Q: What does r2SCAN+D3(BJ) give for ordered HgCl$_{0.5}$I$_{0.5}$ (space group I4mm) (ε_[110] = +2%, uniaxial)?
A: The cell length a is 4.802 Å, the c-axis length is 11.30 Å, the crystallographic density D$_x$ is 7.184 g/cc, the mean distance to the closest neighbouring atom is 2.562 Å, the shortest I–neighbor distance in the first coordination shell is 2.719 Å and the maximum distance from I to its first-shell neighbors is 2.719 Å.

Task: estimate the PBE result for Li$_2$NiO$_4$Zr (space group C2/m) (ε_[010] = -2.4%, uniaxial).
Answer: cell length a 10.07 Å, lattice constant b 3.064 Å, c-axis length 5.215 Å, crystallographic density D$_x$ 4.761 g/cc, mean distance to the closest neighbouring atom 2.064 Å and shortest Ni–neighbor distance in the first coordination shell 2.114 Å

Q: What does r2SCAN give for hcp Re (space group P63/mmc)?
A: The cell length a is 2.757 Å, the c-axis length is 4.469 Å, the crystallographic density D$_x$ is 21.03 g/cc and the mean distance to the closest neighbouring atom is 2.743 Å.
When it is measured, a = 2.761, c = 4.458 Å (hcp, X-ray diffraction) and the density is 21 g/cm³ (hex).

Q: What does PBE give for GeNiPtSi (space group P2$_1$/m)?
A: The cell length a is 5.379 Å, the lattice constant b is 3.576 Å, the c-axis length is 6.090 Å, the crystallographic density D$_x$ is 10.05 g/cc, the mean distance to the closest neighbouring atom is 2.386 Å and the β angle of the conventional unit cell is 90.05 deg.

Task: estimate the PBEsol result for ordered Sn$_{0.1}$Si$_{0.4}$Ge$_{0.5}$ (space group R3m) (-0.75% equibiaxial strain in (0001)).
Answer: cell length a 3.961 Å, c-axis length 49.27 Å, crystallographic density D$_x$ 4.423 g/cc, mean distance to the closest neighbouring atom 2.411 Å, shortest Sn–neighbor distance in the first coordination shell 2.535 Å and maximum distance from Sn to its first-shell neighbors 2.632 Å

Task: estimate the PBEsol result for CdZnSe2 (space group P3m1) (-0.5% biaxial strain in the (0001) plane).
Answer: cell length a 4.108 Å, c-axis length 6.864 Å, crystallographic density D$_x$ 5.558 g/cc, mean distance to the closest neighbouring atom 2.490 Å, shortest Se–neighbor distance in the first coordination shell 2.438 Å and maximum distance from Se to its first-shell neighbors 2.624 Å

Task: estimate the PBE result for InGaN2 (space group Cm) (-1.5% uniaxial strain along [100]).
Answer: cell length a 12.30 Å, lattice constant b 3.401 Å, c-axis length 5.905 Å, crystallographic density D$_x$ 6.425 g/cc, mean distance to the closest neighbouring atom 2.018 Å and shortest In–neighbor distance in the first coordination shell 2.127 Å

Q: What does PBEsol give for Nb2AsP (space group Imm2) (-2.25% biaxial strain in the (001) plane)?
A: The cell length a is 3.279 Å, the lattice constant b is 3.326 Å, the c-axis length is 11.72 Å, the crystallographic density D$_x$ is 7.577 g/cc, the mean distance to the closest neighbouring atom is 2.520 Å and the shortest P–neighbor distance in the first coordination shell is 2.503 Å.